DFT results

With GGA-PBEsol, we obtain for SnCu2MgSe3Te (space group Cm) a bulk modulus of 57 GPa.
Calculations on the aluminum bismuth selenide AlBiSe (space group P21/m) with rVV10 yield a bulk modulus of 20 GPa.
With PET-OMat-S (machine-learned potential), we obtain for Al2In2N3Sb (space group Pm) a bulk modulus of 90 GPa.
Calculations on Sc3HfSn2C2 (space group P3m1) with GGA-PBEsol yield a bulk modulus of 111 GPa.
With GGA-PBEsol, we obtain for the scandium gold silicide ScAu5Si (space group P4/mmm) a bulk modulus of 138 GPa.
Calculations on the indium gallium aluminum arsenide In3GaAl3As7 (space group R3m) with GGA-PBEsol yield a bulk modulus of 64 GPa.
With GGA-PBEsol, we obtain for LaAgInGa2 intermetallic (space group Imm2) a bulk modulus of 77 GPa.
Calculations on TaIrRhZn (space group I-4m2) with GGA-PBEsol yield a bulk modulus of 260 GPa.
Calculations on Ga3InP2As2 (space group P-4m2) with r²SCAN yield a bulk modulus of 75 GPa.
With PET-MAD-S 1.6 (machine-learned potential), we obtain for Pt6Cd3Ag intermetallic (space group Pm) a bulk modulus of 157 GPa.
With PET-OMAD-S+D3(BJ) (machine-learned potential), we obtain for Pt2ZrS2Se4 (space group Cm) a bulk modulus of 54 GPa.
With GGA-PBEsol, we obtain for the rubidium cadmium iridium bromide RbCdIrBr6 (space group P312) a bulk modulus of 15 GPa.